Simulation summary

With TPSS, we obtain for NbW [Pm-3m] a computed E_g of 0.00 eV.
Calculations on Sr2AlTaO6 [P4/mmm] with PBE0@PBE yield a computed E_g of 3.63 eV.
Calculations on W2MoN3 [P3m1] with rVV10 yield a computed E_g of 0.00 eV.
Calculations on NaRbNbSe2 [P3m1] with PBEsol yield a computed E_g of 0.00 eV.
With HSE06, we obtain for a two-dimensional crystal of GeSe a computed E_g of 1.25 eV.
Calculations on beta-Ge3N4 [P63/m] with PBE+D3(BJ) yield a computed E_g of 1.89 eV.
With HSE06@PBE, we obtain for ordered Ba0.5Ca0.5ZrO3 [P4/mmm] (at a pressure of 8 GPa) a computed E_g of 5.18 eV.
With HSE06@PBE, we obtain for Ga5AlP6 [Pm] (-1.5% biaxial strain parallel to (001)) a computed E_g of 2.10 eV.